Calculated properties

- GaAuAgSc (space group F-43m): r2SCAN ε_2^inter(3 eV) 9.0, ε_2^inter(5 eV) 8.8